First-principles data

## NbAl3 [I4/mmm], F trapped at a vacancy of Al, the lowest of the inequivalent Al sites, F next to 1 Al and 2 Nb, including the vacancy's formation, F taken from HF with release of H2, removed Al referred to the pure element
RPBE on rescaled r²SCAN geometries results
remark: not checked against measurements
heat of solution without zero-point correction: 3.10 eV
energy of dissolution (r2SCAN ZPVE included): 3.04 eV

## interstitial Co in amorphous GeSe2, charge q = -1, EF − E_VBM = Eg/2, mean of the per-cell minimum-energy sites
r²SCAN+rVV10 on r²SCAN geometries results
remark: not checked against measurements; a learned potential made the glass; the guest binds to a flaw of the glass in some cells; charge or spin leaves the guest in some cells
solution energy with bulk cobalt as the reference state: 0.04 eV
solution energy relative to an isolated Co atom: -4.86 eV

## trigonal Ta2N [P-31m], Ti_Ta defect, chemical potentials bounded by the elemental phases or spontaneous vacancy formation, competing compounds not considered
r2SCAN results
remark: not checked against measurements
E_sol(Ti), Ta-rich, μ_Ti = E_bulk(Ti): -0.93 eV
E_sol(Ti), N-rich, μ_Ti = E_bulk(Ti): -2.47 eV

## hexagonal Ru [P6_3/mmc], F_i defect, lowest-energy site, F coordinated by 4 Ru, F from HF with H2 released
r²SCAN+rVV10 on rescaled r²SCAN geometries results
remark: not checked against measurements
heat of solution without zero-point correction: 5.96 eV
energy of dissolution (r2SCAN ZPVE included): 5.94 eV

## cubic CoAl [Pm-3m], one S atom captured by the Co monovacancy, S with 8 Al and 6 Co neighbors, incl. vacancy formation, μ_S from H2S with H2 released, μ_Co from pure Co
PBEsol on rescaled r²SCAN geometries results
remark: not checked against measurements; run without spin, though r2SCAN would give the crystal moments
heat of solution without zero-point correction: 2.99 eV
energy of dissolution (r2SCAN ZPVE included): 2.89 eV

## amorphous hydrogenated carbon (a-C:H) containing 36 at.% hydrogen (C96H54 model), one NH3 molecule, lowest-energy solute site in one amorphous cell, centred 2.6 Å from the nearest atom of the solute-free host, minimum solute–host separation r(H–H) = 2.43 Å
r²SCAN on r²SCAN+rVV10 geometries results
remark: not checked against measurements; the glass is a bond-switching model; for the intact gas, which may also react with the glass
E_sol (vs. free gas, < 0 if bound): -0.31 eV

## OSG network (SiCOH) of composition Si30C10O55H30 with a third as many CH3 groups as silicon atoms, one Xe atom, most stable site in a single supercell, center 2.72 Å from the nearest unperturbed host atom, shortest guest–host distance d(Xe–H) = 3.14 Å
r²SCAN on r²SCAN+rVV10 geometries results
remark: not checked against measurements; the glass is a bond-switching model
E_sol (vs. free gas, < 0 if bound): 0.03 eV

## interstitial Sn in amorphous TiSi, geometry-optimized from the largest cavities, site average
r2SCAN results
remark: not checked against measurements; a learned potential made the glass
solution energy with bulk tin as the reference state: 1.29 eV

## cubic Rh [Fm-3m], B–vacancy complex, B coordinated by 5 Rh, vacancy formation energy included, B from B2H6 releasing H2
r²SCAN+rVV10 on rescaled r²SCAN geometries results
remark: not checked against measurements
heat of solution without zero-point correction: 1.16 eV
energy of dissolution (r2SCAN ZPVE included): 0.81 eV

## cubic ScAl [Pm-3m], Cl_i defect, Cl incorporated from HCl with loss of H2, at its preferred site coordinated to 2 Al and 4 Sc
r²SCAN+rVV10 on rescaled r²SCAN geometries results
remark: not checked against measurements
heat of solution without zero-point correction: 1.65 eV
energy of dissolution (r2SCAN ZPVE included): 1.66 eV

## orthorhombic Mo2C [Pbcn], Al_Mo defect
optB86b-vdW on r²SCAN geometries results
remark: not checked against measurements
solution energy of Al relative to bulk Al and bulk Mo: 0.47 eV

## tetragonal TiAlN2 [I4_1/amd], W_i defect, chemically ordered alloy
PBEsol on r²SCAN geometries results
remark: not checked against measurements; it pushes an atom of Al off its site
impurity formation energy of W with μ_W = E_bulk(W): 10.07 eV